Computed values

crystal; symmetry; system; functional; remark; surface energy [J m⁻²]; measured
Ta₃Mo₃N₄; P4mm, No. 99; (110) facet, 8.6 Å thick film; PBE; -; 2.02; -
rock salt LuS; Fm3̄m, No. 225; (001) facet, 8.0 Å thick film; PBE; doubtful: it includes the strain energy of another functional's geometry; 0.48; -
In₃AsSb₂; Imm2, No. 44; (100) facet, 9.2 Å thick film; PET-OMat-S (machine-learned potential); -; 0.37; -
body-centered tetragonal In; -; (001) facet, 13.6 Å thick film; r2SCAN; doubtful: the k-mesh, or the interpolation on it, may be too coarse; 0.39; In (I4/mmm): mean surface energy = 0.674 J/m² (high temperature, near melting point)
α-Ti; -; (112̄0) facet, 7.3 Å thick film; PET-OMAD-S (machine-learned potential); -; 2.00; Ti (P63/mmc): mean surface energy = 1.7 J/m²
Ti₃Pt₃Ge₂Si; P3m1, No. 156; (112̄0) facet, 8.4 Å thick film; PBE; -; 1.93; -
chromatite (CaCrO₄); -; (110) facet, 7.8 Å thick film; WC; doubtful; 0.51; -
YGa₃; P6₃/mmc, No. 194; (0001) facet, 6.8 Å thick film; PBEsol; -; 1.08; -
ZrTiC2; R-3m; (11-20) surface, 8.0 Å film; PBE; -; 3.22; -
TaMoCN; P3m1; (11-20) surface, 4.4 Å film; PET-OMat-S (machine-learned potential); -; 2.39; -
Mg₃P₂; P3̄m1, No. 164; (112̄0) facet, 12.4 Å thick film; PBEsol; -; 0.95; -
HfTaO4; P4/mmm; (101) surface, 5.8 Å film; PW91; doubtful: it includes the strain energy of another functional's geometry; 0.93; -
B₂AsSb; R3m, No. 160; (112̄0) facet, 3.5 Å thick film; LDA; doubtful: it includes the strain energy of another functional's geometry; 1.17; -
beta-Ga₂Se₃; Cc, No. 9; (010) facet, 11.7 Å thick film; PBEsol; -; 0.41; -
CsRbCu₂O₄; Amm2, No. 38; (010) facet, 7.6 Å thick film; SevenNet-0 (machine-learned potential); -; 0.20; -
β-GaAlO₃; C2/m, No. 12; (001) facet, 16.8 Å thick film; PBE; -; 1.94; -